| formula | case | theory | remark | areal density of contacts between oxygen in the film and cobalt in the electrode [per nm²] | shortest O(film)–Co(electrode) distance [Å] | average O–Co contact length (O in the film, Co in the electrode) [Å] | areal density of contacts between lead in the film and cobalt in the electrode [per nm²] | shortest Pb(film)–Co(electrode) distance [Å] | average Pb–Co contact length (Pb in the film, Co in the electrode) [Å] |
|---|---|---|---|---|---|---|---|---|---|
| PbTiO3(001) thin-film capacitor (polar tetragonal P4mm phase) with Co-terminated CoAl(001) electrodes at zero bias (short circuit) | 16 cation planes thick, ending in TiO2 below and PbO above, CsCl-type CoAl strained to fit the film, abrupt single-domain model, polarized toward the top interface, at the interface that the polarization points toward | r²SCAN+rVV10 | not checked against measurements | 6.6 | 2.08 | 2.08 | 6.6 | 2.37 | 2.37 |